Calculated properties

crystal & space group & case & theory & remark & result \\
\hline
Ir(hfac)(CO)$_{2}$(ads) → Ir(CF$_{3}$C(O)CC(CF$_{3}$)O)(CO)$_{2}$(ads) + H(ads) on Ir(111) bearing 5.6 NH per square nanometre & - & 1.61 nm² cell, hfac: hexafluoroacetylacetonate & RPBE//rev-vdW-DF2 & the layer has a lower arrangement that the search missed; the barrier may be too high, as the path starts above the reactants' lowest state; counts from the reactant's rearranged layer; the top may be too high, as its layer is in a higher form than the reactant's; the search may have missed a lower arrangement of the layer & apparent activation energy relative to the gas-phase reactant 2.29 eV; ΔE$_{TS}$ relative to the clean surface (gas-phase reference for both) 1.36 eV \\
tetragonal SrTiO$_{3}$ & - & vanadium atom occupying a Ti lattice site, net magnetization 0 μB (q = +1), 1 μB (q = 0) & HSE06 & the carrier changes its orbital on the way; depends on the cell's size; may include a distortion of the host itself; from an extrapolated curve; such barriers missed their lab check, and real ones can be far lower & classical e⁻ capture barrier (CCD curve crossing, q$_{initial}$ = +1) 0.01 eV \\
ZnO & - & Al atom occupying a Zn lattice site ($\mathrm{Al_{Zn}}$), charge +1, C3v symmetry, local vibrational mode: the 2nd highest of 5, mainly a stretch of O-Al & r²SCAN & its lab check passed, but had no case like this & harmonic vibrational frequency 685 cm-1; ω$_{harm}$ (¹⁶O→¹⁸O, one O at 1.79 Å from defect Al) 675 cm-1 \\
amorphous indium-zinc oxide (1:2 In:Zn) & - & 10 non-hydroxyl O atoms (those within 4 Å of the defect) at interstitial H (charge -1; as a hydroxyl; nearest metals Zn at 2.2 Å, In at 2.5 Å, Zn at 2.5 Å, Zn at 2.6 Å and Zn at 2.7 Å) & r²SCAN & not checked against measurements; a learned potential made the glass; it may ionize in a larger cell; metals trap two of the electrons, and in HSE06 such forms are almost never as stable as charge +1; includes a lasting rearrangement of the glass; without the cell's charged background, about 0.2 eV higher per unit of positive charge & average defect-induced change in the initial-state O 1s binding energy of the same atoms -0.20 eV \\
GaP & - & Ru atom occupying a Ga lattice site ($\mathrm{Ru_{Ga}}$), charge +1, atom: Ga with 4 P at 2.35 to 2.41 Å, 3.8 Å from the defect & HSE06 ΔSCF on r2SCAN geometries & such values missed their lab check, which had only other elements; one k-point can split like atoms by about 0.3 eV & E$_{B}$(Ga 2p) − E$_{B}$(Ga 2p, perfect crystal) 0.24 eV \\
amorphous indium-zinc oxide (1:3 In:Zn) & - & O atom (bonded to 4 In; 3.05 Å from the defect) at an O vacancy (charge 0; the missing O was bonded to 2 In and 2 Zn; nearest metals Zn at 1.8 Å, In at 2.2 Å, In at 2.2 Å, Zn at 2.4 Å and Zn at 3.1 Å) & HSE06 on r2SCAN geometries & such values missed their lab check; a learned potential made the glass; it may ionize in a larger cell & C_Q (e²qQ/h) of ¹⁷O 2.22 MHz \\
reaction TiCpCl3* → TiCl3* + (Cp)* on Al-terminated Al3Ti(110) precovered with 17.1 H per nm² & - & simulation cell of 1.4 nm² in the surface plane & harmonic transition-state theory on rev-vdW-DF2 & this method missed its lab check on clean surfaces' barriers; the layer rearranges into a higher form than its reference, and a lower one may exist; the search may have missed a lower arrangement of the layer; the path may rise further; any barrier to entering the layer is left out; only an estimate, as no saddle converged; may be too fast, as any rise to the separated fragments isn't counted & log10 of the reactive sticking probability at 300 °C, assuming no blocking by the layer -7.5 \\
aqueous oxidation of the Si-P bond of SiH2(OH)-PH2 (a cluster model of phosphorus-doped silicon) by peracetic acid with HF & - & nonconcerted oxidation, 3 additional explicit H₂O, 1 M preformed etchant complex & PBE0-D3(BJ)/SMD//B3LYP-D4 & this method missed its lab check; the change with temperature is unreliable; a lower path may exist & log10(k$_{Eyring}$/s⁻¹) per bond at 80 °C with 1 mol/L pre-associated etchant 0.3 \\
H grain-boundary diffusion in the Σ = 11 (113)[1$\bar{1}$0] symmetric tilt GB of FCC Cu & - & - & PBEsol & the same calculation in r2SCAN missed its lab check & H interstitial migration barrier along [1$\bar{1}$0] 0.34 eV; H interstitial migration barrier along [33$\bar{2}$] 0.38 eV \\
isolated Cu adatom on Al(111) whose top layer contains Mn at a fraction of 1/4 & - & - & PBEsol & the adatom is metastable, as it's lower once it enters or rearranges the surface; the adatom is partly embedded, or the surface buckles under it; the added element's arrangement is assumed & minimum adatom–Mn distance in the ground-state adsorption geometry 2.38 angstrom; height h at the preferred adsorption site, above the top atom of the clean surface 0.53 angstrom; Bader charge at the most stable site -1.54 e; size of the adatom's Hirshfeld spin moment at its lowest-energy binding site 0.02 Bohr magnetons \\
Si(110) with a single hydrogen atom chemisorbed on each first-layer silicon atom & - & etch step (*Si)(*SiH)SiI2 → the surface without it + SiI2(g) (SiI2 leaving; once the site has reacted with 1 HI), periodic slab with a lateral area of 1.25 nm² & transition-state theory on RPBE//r2SCAN+rVV10 & r2SCAN+rVV10 missed its lab check on barriers & decadic logarithm of the rate coefficient in s⁻¹ for passage over the barrier at 25 °C 2.2; decadic logarithm of the rate coefficient in s⁻¹ for passage over the barrier at 250 °C 7.2; decadic logarithm of the rate coefficient in s⁻¹ for passage over the barrier at 600 °C 9.9 \\
bixbyite In$_{2}$O$_{3}$ & Ia$\bar{3}$, No. 206 & Co atom occupying an In lattice site ($\mathrm{Co_{In}}$), S$_{6}$-symmetry In site, charge +1, N↑ − N↓ = 1, free carriers not scattering phonons & r2SCAN + T-matrix and Boltzmann transport & this method missed its lab check on dopants that give free carriers; the defect's scattering is probably a little low; leaves out scattering by the defect's spin or reorientation; the change in the bonds probably reaches beyond the atoms calculated & lattice thermal conductivity κ$_{L}$ (300 K, 1e17 defects/cm³) 13.4 W/mK; κ$_{L}$ at room temperature with 1 × 10¹⁸ defects/cm³ 13.4 W/mK; lattice thermal conductivity at room temperature for a defect concentration of 1 × 10¹⁹ cm⁻³ 13.3 W/mK; phononic thermal conductivity at room temperature with 1 × 10²⁰ defects per cubic centimeter 12.6 W/mK; 300 K lattice thermal conductivity at a defect density of 1E21 cm-3 9.42 W/mK \\
reaction CH4* → CH3* + H* on Ru/Si-terminated CsCl-type RuSi(110) precovered with 8.2 CH3 per nm² & - & simulation cell of 0.97 nm² in the surface plane & optB88-vdW//rev-vdW-DF2 & not checked against measurements; the surface itself rearranges; the layer rearranges into a higher form than its reference, and a lower one may exist & reaction energy E$_{rxn}$, non-interacting separate adsorbates 1.45 eV \\
amorphous indium-gallium oxide (2:1 In:Ga) & - & In atom (with a share of the trapped electrons; neighbours O at 2.12, 2.21, 2.26, 2.31 and 2.48 Å; nearest metal Ga at 2.77 Å; 2.0 Å from the defect) at an O vacancy (charge 0; the missing O was bonded to 2 In and 1 Ga; nearest metals Ga at 1.6 Å, In at 2.0 Å, In at 2.6 Å, In at 3.1 Å and In at 3.4 Å) & r²SCAN & not checked against measurements; a learned potential made the glass; with the core hole its sign may differ & initial-state In 1s binding energy relative to the average for indium in the defect-free film 0.34 eV; In 1s binding energy shift in the initial-state approximation, relative to the same atom without the defect 0.24 eV \\
clean Si-Co-Si trilayer-terminated CoSi$_{2}$(111) & - & Br atom (in Br2Si; bonded to Si; one of 2 alike) of reacted SiBr4 (split into Br2Si (on Co and Si) and 2 × Br (on Co and Si)), adsorption density 0.91 nm⁻² & PBEsol ΔSCF on r2SCAN+rVV10 geometries & its lab check passed, but had no case like this; other products may be lower & BE(Br 3d5/2) relative to the Fermi edge with single-line experimental calibration 68.95 eV \\
hexagonal La$_{2}$O$_{3}$ & - & complex of a Si atom occupying a La lattice site and a N atom occupying an O lattice site ($\mathrm{Si_{La}}$–$\mathrm{N_{O}}$), charge +1, spin 1/2, on the O site with 6 La at a mean 2.73 Å, about Cs symmetry, nucleus: La with 6 O at 2.37 to 2.68 Å and 1 N at 2.69 Å, 2.69 Å from the atom with the most spin, mean of 2 alike & HSE06 & this charge is never the stable one; the isotropic part lacks core polarization & lanthanum-139 principal hyperfine constant closest to zero -10.0 MHz; intermediate-magnitude principal value of the HFC tensor A(¹³⁹La) -17.7 MHz; largest-magnitude principal value of the ¹³⁹La hyperfine tensor -20.8 MHz \\
polar orthorhombic HfO$_{2}$ & Pca2$_{1}$, No. 29 & complex of a Si atom occupying a Hf lattice site and a C atom occupying an O lattice site ($\mathrm{Si_{Hf}}$–$\mathrm{C_{O}}$), charge +4, at a 4-fold site of O, C1 symmetry, local vibrational mode: the 5th highest of 5 & r²SCAN & may lie within the host's longitudinal optical band & modal KE fraction (O neighbour, 1.68 Å from defect Si) 0.31; proportion of the vibrational mode's kinetic energy carried by an O neighbour 1.28 Å away from the C of the defect (greater share of 2 such neighbours) 0.14; fraction of the mode's kinetic energy on an O atom 1.28 Å from the defect's C (smaller fraction of 2 such atoms) 0.12; mode kinetic energy fraction on the defect C 0.11; modal KE fraction (O neighbour, 1.75 Å from defect Si) 0.10; modal KE fraction (O neighbour, 1.66 Å from defect Si) 0.08 \\
corundum (Al$_{2}$O$_{3}$) & - & complex of a Si atom occupying an Al lattice site and a C atom occupying an Al lattice site ($\mathrm{Si_{Al}}$–$\mathrm{C_{Al}}$), charge -1, spin 1/2, about C1 symmetry, nucleus: Al with 6 O at 1.83 to 2.10 Å, 3.13 Å from the atom with the most spin & HSE06 & the isotropic part lacks core polarization & principal ²⁷Al hyperfine coupling of smallest magnitude 11.7 MHz; ²⁷Al principal hyperfine constant A$_{ii}$ (middle in magnitude) 11.9 MHz; principal ²⁷Al hyperfine coupling of largest magnitude 16.3 MHz \\
hcp Ru (11$\bar{2}$1)[1$\bar{1}$00] symmetrical tilt grain boundary containing Mg & - & substitutional at Ru site, 2.39 solute atoms/nm² & r2SCAN + Landauer transport & this method missed its lab check on pure metals' clean boundaries; may not be converged & Δγ$_{GB}$ (specific resistance change from the clean GB) 0.185 fΩ m²; RA product 0.581 fΩ m²; average probability of electron reflection 47.7 %; ballistic Landauer conductance per unit area 0.8206 ×10¹⁵ S/m² \\
the reaction ZrBr4* + AlCl3* → AlBrCl3* + ZrBr3* on Al-terminated D023-ZrAl3(110) & - & - & optB88-vdW//rev-vdW-DF2 & the same calculation in rev-vdW-DF2 missed its lab check; a lower path, on which other bonds change too, may exist; a reactant or product has no intact minimum & activation energy relative to the separately adsorbed reactants 2.25 eV \\
C & Fd$\bar{3}$m, No. 227 & substitutional Cr ($\mathrm{Cr_{C}}$), charge -1, spin 1/2, about D2d symmetry, nucleus: C with 3 C at 1.50 Å and 1 Cr at 1.78 Å, 1.78 Å from the atom with the most spin, mean of 4 alike & PBEsol on HSE06 geometries & - & isotropic HFCC for ¹³C -13.9 MHz; dipolar ¹³C hyperfine coupling constant T (A∥ = a$_{iso}$ + 2T) 0.77 MHz; net unpaired spin inside the atomic Voronoi polyhedron 0.001 electrons \\
a-In–Ga–Zn–O with cation ratio In:Ga:Zn = 1:2:1 & - & O atom (bonded to 1 Ga and 3 Zn; 3.39 Å from the defect) at an O vacancy (charge +2; the missing O was bonded to 2 Ga and 2 Zn; nearest metals Ga at 2.1 Å, Zn at 2.2 Å, Zn at 2.5 Å, Ga at 2.6 Å and Ga at 3.4 Å) & r²SCAN & such values missed their lab check; a learned potential made the glass & C_Q (e²qQ/h) of ¹⁷O -3.04 MHz; electric field gradient asymmetry parameter 0.41 \\
Ti & P6$_{3}$/mmc, No. 194 & isolated [2$\bar{1}$$\bar{1}$0] nanowire with a diameter of 1.03 nm, made, 14 atoms/cell, 300 K, I ∥ wire axis & r²SCAN & not checked against measurements; a lower magnetic state may have been missed; magnetic here, unlike the bulk, perhaps spuriously & ballistic conductance 8.06 G₀; ballistic conductance per unit cross-sectional area 0.756 ×10¹⁵ S/m²; ballistic conductance per area normalized to the bulk value 1.24; conductivity relative to bulk at the same constant relaxation time 1.12; majority-spin fraction of the ballistic conductance 56 % \\
O vacancy with added F near the Al$_{2}$O$_{3}$/Al$_{0.25}$Ga$_{0.75}$N(0001) interface & - & interface 2, Al$_{0.25}$Ga$_{0.75}$N (000$\bar{1}$) (N face)/amorphous Al$_{2}$O$_{3}$, d = 1.1 Å into the Al$_{2}$O$_{3}$ & HSE06 & one site in one model; a nearby site is lower; a lower state of another sort isn't counted; a lower structure may be missing; not checked against measurements & F binding energy (positive if bound) relative to interstitial F 5.2 Å into amorphous Al$_{2}$O$_{3}$, Fermi level at the VBM of Al$_{0.25}$Ga$_{0.75}$N 3.44 eV \\
Mg3CdTe4 & P-43m & As on Te's site, an ordered alloy & HSE06 & a further charge may be stable; not checked against measurements & maximum stable charge state 1 e; lowest value of q among the stable charge states -1 e \\
ferroelectric orthorhombic (Pca2_1) ZrO$_{2}$ with 3.12% uncompensated oxygen vacancies (per O site) & - & (111) film, 0% biaxial strain, Zr$_{32}$O$_{62}$ supercell, uniform switching with O crossing the cation planes via Pbcm & LDA & the same calculation in r2SCAN+rVV10 missed its lab check; real films switch at far lower fields & E$_{c}$ (intrinsic, max. path slope, forward) 13.4 MV/cm; homogeneous-switching coercive field from the path's steepest slope, backward 13.3 MV/cm \\
amorphous indium-zinc oxide (2:1 In:Zn) & - & O atom (bonded to 3 In and 1 Zn at 1.98 to 2.11 Å), quenched structure 7, no defects & r²SCAN & such values missed their lab check; a learned potential made the glass & C_Q (e²qQ/h) of ¹⁷O 1.75 MHz; electric field gradient asymmetry parameter 0.70 \\
bare β-Ga2O3(010) & - & ordered monolayer of the alcohol C4H10O (R-OH → RO* + H*, R = butyl, H* on a surface anion), 2.91 molecules per nm², 2 per cell & r2SCAN+rVV10 on rev-vdW-DF2 geometries & this kind of calculation missed its lab check; such changes were mostly too negative & work function change upon coating (vacuum level shift, no band bending) -1.42 eV \\
reaction Si2Cl6* → 2 SiCl3* on Co/Si-terminated CoSi(100) precovered with 20.5 Co per nm² & - & simulation cell of 1.17 nm² in the surface plane & harmonic transition-state theory on optB88-vdW//rev-vdW-DF2 & the same calculation in rev-vdW-DF2 missed its lab check on clean surfaces' barriers; the path may rise further; only an estimate, as no saddle converged; may be too fast, as any rise to the separated fragments isn't counted; further bonds break past the saddle & log10 γ at 300 °C, γ = reaction probability per gas-surface collision 0.0 \\
the reactant complex of the gas-phase oxidative addition Ir(Me-amd)(CO) + H2O → IrH(Me-amd)(OH)(CO) & - & singlet; Me-amd: N,N'-dimethylacetamidinate & ωB97X-D3(BJ) & - & entropy difference ΔS vs. free reactants (298 K, 1 bar) -150.9 J/(mol K); Hirshfeld group charge Q of the atoms originating from the first reactant -0.24 e \\
bare RuAl(110) & - & ordered monolayer of the phosphonic acid C18H39O3P (R-PO(OH)2 → RPO3H* + ½ H2, R = octadecyl) & r2SCAN+rVV10 on rev-vdW-DF2 geometries & not checked against measurements; r2SCAN+rVV10's magnetism here may be an artefact; a small difference, which magnifies errors & grafting energy per additional molecule between grafting densities of 3.19 and 3.99 nm⁻² (negative = favourable) -3.0 eV \\
aqueous [Au(C2H3O2)2(H2O)2]⁺ & - & square planar, singlet, ligand bound by 2 carboxyl O; ligand, in any protonation state: acetate & B3LYP-D4/C-PCM with 12 explicit outer waters & - & average distance from gold to the coordinated carboxyl oxygen 2.013 angstrom; mean gold–oxygen distance for inner-sphere water ligands 2.016 angstrom; number of H-bonds donated by the solute to the outer waters 2; no. of H-bonds accepted from outer H₂O 3 \\